- NaInS2 (10-14)/Bi2Te3 (0001) heterointerface: r²SCAN+rVV10 with HSE06 band edges valence band discontinuity ΔEv (positive if higher in NaInS2) -0.617 eV, conduction band discontinuity ΔEc (positive if higher in NaInS2) 1.93 eV
- P2/c MgWO4(010) on Fd-3m Ge(111), fit 2: r²SCAN+rVV10 with HSE06 band edges valence band discontinuity ΔEv (positive if higher in MgWO4) -3.96 eV, conduction band discontinuity ΔEc (positive if higher in MgWO4) 0.187 eV
- Fe3C (010)/rhombohedral Al2O3 (01-12) interface: r²SCAN+rVV10 minimum distance across the interface d_min 1.96 angstrom, interface dipole barrier -0.0603 eV
- t-HfO2 (100)/cubic SrZrO3 (110) heterointerface: r²SCAN+rVV10 with HSE06 band edges valence band discontinuity ΔEv (positive if higher in HfO2) -0.530 eV, conduction band discontinuity ΔEc (positive if higher in HfO2) 0.926 eV